Formula	Symmetry	Case	Theory	Remark	Result
surface reaction SiH$_2$Cl$_2$_ad → SiHCl$_2$_ad + H_ad on Si-terminated Mo$_3$Si(110) in the presence of 14.8 coadsorbed F per nm²	-	1.35 nm² surface supercell	RPBE//rev-vdW-DF2	the layer has a lower arrangement that the search missed; the surface itself rearranges; counts from the reactant's rearranged layer; may include a further rebuilding of the surface; it binds differently on the clean surface	transition-state destabilisation relative to the clean surface, both energies referenced to the gas (positive = less stable) 3.15 eV
Si(111) with a single hydrogen atom chemisorbed on each first-layer silicon atom	-	etch step (*Si)3Si(CH3) + HCl(g) → (*Si)2SiCl(CH3) + *SiH (HCl breaking the Si-Si back bond), 1.15 nm² supercell	rev-vdW-DF2//r2SCAN+rVV10	not checked against measurements	initial-state adsorption energy E$_{ad}$ (negative for binding) -0.16 eV; energy change on forming the product from the separated reactants 0.24 eV
MoC	P-6m2	Zn on C's site	PBEsol on r2SCAN geometries	not checked against measurements	heat of solution of zinc (references: bulk Zn, diamond-phase carbon) 5.70 eV
elementary step CH$_3$CCHCCH$_3$* + * → CH$_3$CCHCCH$_2$* + H* on Ni$_2$Al$_3$(10$\bar{1}$1) with Al termination	-	-	harmonic transition-state theory on optB88-vdW//rev-vdW-DF2	the same calculation in rev-vdW-DF2 missed its lab check on barriers	log10 k$_{fwd}$ (s⁻¹) at 200 °C 2.8; log10 k$_{fwd}$ (s⁻¹) at 300 °C 4.5; log10 k$_{fwd}$ (s⁻¹) at 400 °C 5.8; log10 of the reverse rate constant in s⁻¹ at 300 °C, per site at unit coverages 3.9
amorphous In-Ga-Zn oxide (In:Ga:Zn = 4:1:1)	-	In atom (with a share of the trapped electrons; neighbours O at 2.10, 2.13, 2.30 and 2.34 Å; nearest metal In at 3.08 Å; 1.76 Å from the defect) at an O vacancy (charge 0; the missing O was bonded to 4 In; nearest metals In at 1.8 Å, In at 2.0 Å, In at 2.4 Å, In at 2.7 Å and In at 3.6 Å)	LAK ΔSCF on r2SCAN geometries	not checked against measurements; a learned potential made the glass; it may ionize in a larger cell	ΔBE(In 3d) relative to the In mean in the defect-free film -0.56 eV
hydrogen interstitial defect in a-In-Ti-O, In/Ti = 5/1	-	realization no. 4 of the 155-atom cell	r2SCAN + transition-state theory	a learned potential made the glass; the activation energy is too high, to judge by measurements on In-Ga-Zn oxides	base-10 logarithm of the defect diffusivity in cm²/s at 100 °C in the +1 charge state -15.2; base-10 logarithm of the defect diffusivity in cm²/s at 200 °C in the +1 charge state -12.4; base-10 logarithm of the defect diffusivity in cm²/s at 300 °C in the +1 charge state -10.6; base-10 logarithm of the defect diffusivity in cm²/s at 400 °C in the +1 charge state -9.3
alpha-Al$_2$O$_3$	-	N$_{O}$-Ge$_{Al}$ complex, charge -1, spin 1/2, about C1 symmetry, nucleus: Ge with 1 N at 1.79 Å and 4 O at 1.98 to 2.21 Å, part of the defect and with the most spin	DD-PBE0 on HSE06 geometries	this charge is never the stable one	C$_Q$(⁷³Ge) 114 MHz; spin-up minus spin-down electron count in the atom's Voronoi cell 0.432 electrons
CH$_3$ adsorbed on Co/Si-terminated CoSi(100) precovered with 1.9 ethylcyclopentadienyl groups per square nanometre	-	1.56 nm² surface supercell	optB88-vdW//rev-vdW-DF2	the same calculation in rev-vdW-DF2 missed its lab check on clean surfaces; the clean surface's cell may differ in width	adsorption energy penalty vs. the clean surface (positive = weaker binding) 0.03 eV
aqueous cleavage of the Si-H bond of Si(CH3)3-H (a cluster model of hydrogen-rich SiC or SiCO) by F⁻	-	3 added explicit waters, c(etchant) = 1 mol/L, along the associative path	r2SCAN-D4/SMD//B3LYP-D4	this method missed its lab check	maximum Gibbs energy rise from the reactants or any minimum to a later transition state at 25 °C 101.8 kJ/mol; base-10 logarithm of the per-bond Eyring rate in s⁻¹ at 25 °C and an etchant concentration of 1 mol L⁻¹ -5.0
amorphous Ga-Zn oxide (Ga:Zn = 1:2)	-	Zn atom (bonded to 4 O at 1.87 to 2.16 Å), defect-free, quenched sample 4	HSE06 on r2SCAN geometries	such values missed their lab check; a learned potential made the glass	⁶⁷Zn quadrupole coupling C_Q (eQV_zz/h) 29.3 MHz
amorphous In-Zn oxide (In:Zn = 5:1)	-	O atom (bonded to 3 In; 1.91 Å from the defect) at interstitial H (charge +1; as a hydroxyl; nearest metals In at 2.4 Å, In at 2.6 Å, Zn at 2.8 Å, In at 2.8 Å and In at 2.8 Å)	r2SCAN meta-GGA	such values missed their lab check; a learned potential made the glass	¹⁷O QCC (C_Q) -1.80 MHz; asymmetry parameter of the nuclear quadrupole interaction 0.82
InSb (F-43m) with Te on 3.12% of the Sb sites (4.5×10²⁰ cm⁻³)	-	periodic array of neutral dopants, at the undoped r2SCAN+rVV10 lattice, no spin-orbit coupling	r2SCAN meta-GGA	the same calculation in HSE06 missed its lab check; the sampled k-points may miss some valleys	upward shift of the absorption onset energy (pristine host, same electron density, uniform neutralising background) 1.009 eV; optical effective mass m*$_{opt}$ of the dopant-free host with as many extra electrons and a uniform neutralizing background 0.180 m₀; unscreened ħω_p (undoped host, same electron count, jellium background) 1.86 eV
a C dangling bond (backed by three Si) near the interface of SiO2 on the polar faces of 4H-SiC	-	0.8 Å into the 4H-SiC from interface 2, the C face, (000-1), of 4H-SiC against SiO2, total charge +1, reaction: among the atoms of C-H + H on an anion, a step that breaks O-H and forms C-H	HISS	one path at one site in one model; the reactants have a lower arrangement; the same calculation in HSE06 missed its lab check	reaction energy, ΔE 1.08 eV
non-crystalline In–Ga–Zn oxide with [In]:[Ga]:[Zn] = 1:2:1	-	Zn atom (neighbours O at 1.98, 2.01, 2.10 and 2.38 Å; H at 1.78 Å; nearest metal Ga at 3.11 Å; 1.78 Å from the defect) at an O vacancy with one H 2.3 Å away (charge -1; as H on metal; the missing O was bonded to 1 In, 2 Ga and 1 Zn; the metals nearest to the vacant site are Ga at 1.6 Å, In at 1.7 Å, Ga at 2.5 Å, Zn at 2.6 Å and In at 3.7 Å)	HSE06 ΔSCF on r2SCAN geometries	not checked against measurements; a learned potential made the glass; metals trap two of the electrons, and in HSE06 such forms are almost never as stable as charge +1; without the cell's charged background, about 0.2 eV higher per unit of positive charge	ΔBE(Zn 2p) relative to the Zn mean in the defect-free film 0.19 eV
non-crystalline In–Ga–Zn oxide with [In]:[Ga]:[Zn] = 1:3:2	-	Zn atom (bonded to 4 O; 3.76 Å from the defect) at an O vacancy (charge +2; the missing O was bonded to 2 Ga and 1 Zn; nearest metals Ga at 2.0 Å, Zn at 2.2 Å, Ga at 2.2 Å, Ga at 2.9 Å and Ga at 2.9 Å)	LAK on r2SCAN geometries	such values missed their lab check; a learned potential made the glass; the sign means little, as η is near 1	⁶⁷Zn quadrupole coupling C_Q (eQV_zz/h) -28.1 MHz
non-crystalline In–Ga–Zn oxide with [In]:[Ga]:[Zn] = 2:3:1	-	O atom (bonded to 1 In and 2 Ga; 3.62 Å from the defect) at an O vacancy (charge 0; the missing O was bonded to 1 In and 2 Ga; nearest metals Ga at 1.6 Å, Ga at 1.6 Å, In at 2.3 Å, Ga at 3.5 Å and Ga at 3.8 Å)	HSE06 on r2SCAN geometries	such values missed their lab check; a learned potential made the glass	¹⁷O QCC (C_Q) 5.04 MHz
dissociation of adsorbed MoO$_2$Cl$_2$ into MoO$_2$Cl* and Cl* on Si-terminated MoSi$_2$(112) (tetragonal phase) bearing 4.0 N(CH$_3$)$_2$ per nm²	-	1.24 nm² surface supercell	rev-vdW-DF2	this method missed its lab check on clean surfaces' barriers; the surface itself rearranges; it may split as it lands; the saddle has no imaginary mode on a rigid slab	activation energy from the adsorbed reactant 0.19 eV
protolysis reaction NbI$_5$(g) + HN(CH$_3$)$_2$(g) → Nb(N(CH$_3$)$_2$)I4(g) + HI(g)	-	-	PW6B95-D3(BJ)//ωB97X-D3(BJ)	the same calculation in ωB97M-V missed its lab check on activation energies; one step's saddle wasn't found in DFT	ΔH$_{TS}$ (298 K, singlet, step 2 of 2, vs. separated reactants) 18.4 kJ/mol
non-crystalline In-Zn oxide of metal composition In:Zn = 2:1	-	In atom (with a share of the trapped electrons; neighbours O at 2.11, 2.16, 2.23 and 2.54 Å; nearest metal In at 2.87 Å; 1.7 Å from the defect) at an O vacancy (charge 0; the missing O was bonded to 3 In; nearest metals In at 1.7 Å, In at 2.1 Å, In at 3.4 Å, In at 3.6 Å and In at 3.8 Å)	HSE06 ΔSCF on r2SCAN geometries	not checked against measurements; a learned potential made the glass; it may ionize in a larger cell	ΔBE(In 3d) relative to the In mean in the defect-free film -0.59 eV
GeSe$_2$ (amorphous)	-	reaction Ge-Se + HF → Ge-F + H-Se of one molecule with one Ge-Se bond, reacted configuration for one typical 2.37 Å bond, starting first shell of attacked Ge: 4 Se, of departing Se: 2 Ge, starting angle at Se 98°	r2SCAN+rVV10	a learned potential made the glass	Bader effective charge of the Ge being attacked 1.36 e; partial charge (Bader) on the leaving Se -0.11 e; Bader charge on the F atom of the molecule -0.73 e; Bader charge of the transferred hydrogen -0.04 e
gaseous WCl5(py)	-	name: pentachloro(pyridine)tungsten	ωB97M-V without VV10//ωB97X-D3(BJ)	-	net dipole moment 7.56 D
c-BP	-	Li$_{B}$ center	r2SCAN with HSE06 band edges	-	most positive stable charge state 1 e; lowest thermodynamically stable charge state -2 e
cubic Mo$_3$Al	Pm$\bar{3}$n	one B atom captured by the Al monovacancy, B with 12 Mo neighbors, incl. vacancy formation, μ_B from α-B, μ_Al from elemental Al	RPBE on rescaled r2SCAN geometries	not checked against measurements	energy of solution ΔE$_{sol}$ (ZPE not included) 1.77 eV
amorphous Ru$_{30}$Ta$_{45}$C$_{25}$ (a-Ru$_{30}$Ta$_{45}$C$_{25}$)	-	melt-quench model, fixed atomic positions	PBEsol + Kubo-Greenwood	the same calculation in r2SCAN missed its lab check on glasses; a learned potential made the glass	residual electrical resistivity ρ$_{res}$ 176 μΩ cm
reconstructed SiO$_2$ (α-cristobalite) (101) with NH$_2$, after adsorbing 3.7 HF per nm²	-	surface unit cell of 1.63 nm²	r2SCAN+rVV10	the surface is metastable, as it has a lower form	mean net atomic charge (Bader) of added F with 1 Si neighbors -0.87 e; mean length of the F-Si bonds formed by added F with Si coordination number 1 1.616 angstrom
Al(CH3)2 adsorbed on Al/Cu-terminated η2-CuAl(001) (axes b < c < a)	-	-	rev-vdW-DF2	-	shortest aluminum-aluminum bond from adsorbate to surface 2.59 angstrom; shortest interfacial Al–Cu bond, adsorbate Al to surface Cu 2.69 angstrom; shortest interfacial C–Al bond, adsorbate C to surface Al 2.20 angstrom; maximum Al–C bond distance in the adsorbate 2.16 angstrom; maximum C–H bond distance in the adsorbate 1.11 angstrom
the reaction SiH2I* → SiH2* + I* on Co/Si-terminated CoSi2(110)	-	-	RPBE//rev-vdW-DF2	not checked against measurements	ΔE$_{rxn}$ (species adsorbed separately) -0.22 eV
InGaZnO$_4$ in a low-density amorphous state at 5.24 g/cm³	-	O atom (of a hydroxyl; neighbours Zn at 2.03 Å (which has 4 O), Zn at 2.08 Å (4 O), Zn at 2.10 Å (4 O); H at 0.966 Å; 0.97 Å from the defect) at interstitial H (charge +1; as a hydroxyl; nearest metals Zn at 2.7 Å, Zn at 2.7 Å, Zn at 2.7 Å, Zn at 3.5 Å and In at 3.8 Å), broadened by 1 eV, energy scale aligned to the experimental peak of ZnO	LAK with a full core hole on r2SCAN geometries	such values missed their lab check; a learned potential made the glass	O K-edge absorption onset at a cross section of 0.25 Mb 533.40 eV; intensity-weighted mean energy of the O K-edge absorption (528–548 eV) 539.24 eV; energy of the 1st of 3 peaks in the oxygen K-edge X-ray absorption spectrum 536.3 eV; E$_{peak}$ (O K-edge XAS, 2nd of 3 peaks) 541.9 eV; O K-edge XANES peak position (peak 3 of 3) 544.5 eV
the gas-phase protolysis WBr5 + (CH3)3CNH2 → W((CH3)3CNH)Br4 + HBr	-	-	PW6B95-D3(BJ)//ωB97X-D3(BJ)	the same calculation in ωB97M-V missed its lab check on activation energies; strong spin-orbit coupling is left out	enthalpy of activation at 298 K (doublet pathway, from separated reactants) 20.1 kJ/mol
amorphous La2O3	-	reaction La-O + H2 → La-H + H-O of one molecule with one La-O bond, at one 2.44 Å bond picked for a low transition state, with the attacked La bonded to 6 O, and the leaving O to 4 La at angles of 90°, 119° and 137° to the bond	r2SCAN+rVV10	this method missed its lab check on reaction energies; a learned potential made the glass; other bonds change too; the search is unsure in glasses with a metal; the attacked bond doesn't fully break	E(product) − E(empty glass) − E(free molecule) -0.22 eV
aqueous cleavage of the In-O bond of In(OH)2(H2O)-OZn(OH)(H2O)2 (a cluster model of an oxide of In, Ga, Zn or Sn, such as IGZO or ITO) by F⁻	-	pathway with the entering group first bound to the metal, at 1 M etchant with 3 more explicit waters	r2SCAN-D4/SMD//B3LYP-D4	this method missed its lab check; includes the metal's uptake of water; the metal may hold too few waters; forms with a further bridge, which can be much lower, were left out	ΔG of TS1 for In-F bond formation at 25 °C with respect to the separate reactants 5.2 kJ/mol; Gibbs energy change at 25 °C from the separated reactants to the first intermediate (bond uncleaved, metal bearing a new group other than water) -26.1 kJ/mol; Gibbs energy ΔG at 25 °C of transition state 2 (2 hydrogen transfers) referenced to infinitely separated reactants -4.8 kJ/mol; free energy of intermediate 2, with the bond unbroken and a new non-aqua ligand on the metal centre, relative to the isolated reactants at 25 °C -1.5 kJ/mol; G(TS3, In-O breaking) − ΣG(isolated reactants) at 25 °C 6.3 kJ/mol
monoclinic HfO$_2$	-	N$_{O}$-Ba$_{Hf}$ complex, charge +2, spin 1/2, on the O site with 3 Hf at a mean 2.08 Å, about C1 symmetry, nucleus: Ba with 9 O at 2.32 to 3.16 Å and 1 N at 2.85 Å, part of the defect, 2.85 Å from the atom with the most spin	r2SCAN on HSE06 geometries	-	C$_Q$(¹³⁷Ba) 171 MHz; spin-up minus spin-down electron count in the atom's Voronoi cell 0.002 electrons